DFT results

P$_2$S$_6$Th [P4$_2$/m, tetragonal] was studied in BSE on r²SCAN, where its linear dichroism of the S K edge equals 0.35 Mb and its depth of the S K edge's first peak under the conduction band by the Bethe-Salpeter equation equals 1.1 eV. KNaSO4 [P3m1] was studied in BSE on r²SCAN, where its linear dichroism of the S K edge equals 0.60 Mb and its depth of the S K edge's first peak under the conduction band by the Bethe-Salpeter equation equals 2.1 eV. CuHfS$_3$Tl [Cmcm, orthorhombic] was studied in BSE on r²SCAN, where its linear dichroism of the S K edge equals 0.18 Mb and its depth of the S K edge's first peak under the conduction band by the Bethe-Salpeter equation equals -0.4 eV. CdCu$_2$GeS$_2$Se$_2$ [C2, monoclinic] was studied in BSE on r²SCAN, where its linear dichroism of the S K edge equals 0.33 Mb and its depth of the S K edge's first peak under the conduction band by the Bethe-Salpeter equation equals -0.2 eV. Within BSE on r²SCAN, AgAlMg$_2$S$_4$ [I$\bar{4}$2m, tetragonal] is found to have a linear dichroism of the S K edge of 0.06 Mb and a depth of the S K edge's first peak under the conduction band by the Bethe-Salpeter equation of -0.6 eV. Within BSE on r²SCAN, hexagonal Sm$_3$CuSiS$_7$ [P6$_3$] is found to have a linear dichroism of the S K edge of 0.04 Mb and a depth of the S K edge's first peak under the conduction band by the Bethe-Salpeter equation of -2.0 eV. SrSn3S4 [Pm] was studied in BSE on r²SCAN, where its linear dichroism of the S K edge equals 0.34 Mb and its depth of the S K edge's first peak under the conduction band by the Bethe-Salpeter equation equals -0.5 eV. AuO$_8$RbS$_2$ [P$\bar{1}$, triclinic] was studied in BSE on r²SCAN, where its linear dichroism of the S K edge equals 0.97 Mb and its depth of the S K edge's first peak under the conduction band by the Bethe-Salpeter equation equals -2.2 eV. Within BSE on r²SCAN, Cu2In2SeS3 [C2] is found to have a linear dichroism of the S K edge of 0.10 Mb and a depth of the S K edge's first peak under the conduction band by the Bethe-Salpeter equation of -0.9 eV. Within BSE on r²SCAN, Ca$_2$Cu$_2$HfS$_5$ [C2/m, monoclinic] is found to have a linear dichroism of the S K edge of 0.14 Mb and a depth of the S K edge's first peak under the conduction band by the Bethe-Salpeter equation of -0.7 eV. alpha-cadmium sulfate was studied in BSE on r²SCAN, where its linear dichroism of the S K edge equals 0.64 Mb and its depth of the S K edge's first peak under the conduction band by the Bethe-Salpeter equation equals -0.5 eV. Ba$_2$Cu$_3$S$_6$V [C2/c, monoclinic] was studied in BSE on r²SCAN, where its linear dichroism of the S K edge equals 0.08 Mb and its depth of the S K edge's first peak under the conduction band by the Bethe-Salpeter equation equals 0.7 eV. Sb2AsS2 [C2/m] was studied in BSE on r²SCAN, where its linear dichroism of the S K edge equals 0.20 Mb and its depth of the S K edge's first peak under the conduction band by the Bethe-Salpeter equation equals -1.1 eV. La5O2NS4 [C2/m] was studied in BSE on r²SCAN, where its linear dichroism of the S K edge equals 0.08 Mb and its depth of the S K edge's first peak under the conduction band by the Bethe-Salpeter equation equals -1.8 eV. Within BSE on r²SCAN, Bi2Ge2S5 [P-3m1] is found to have a linear dichroism of the S K edge of 0.16 Mb and a depth of the S K edge's first peak under the conduction band by the Bethe-Salpeter equation of -0.7 eV. KNd(SO4)2 [P-1] was studied in BSE on r²SCAN, where its linear dichroism of the S K edge equals 0.74 Mb and its depth of the S K edge's first peak under the conduction band by the Bethe-Salpeter equation equals 2.1 eV.